compound & symmetry & case & functional & result \\
\hline
LiClF & I4/mmm & - & DFT-PBEsol & formation enthalpy -1.8 eV/atom \\
C$_4$H$_9$N$_5$ & C2/c & under biaxial strain of -1.5% in the (001) plane, other dimensions fixed & HSE06+D3 & calculated smallest direct gap 6.958 eV; E(ε) − E(0) 1.019 meV atom⁻¹; average of the two in-plane principal stresses (tension taken as positive) -0.740 GPa \\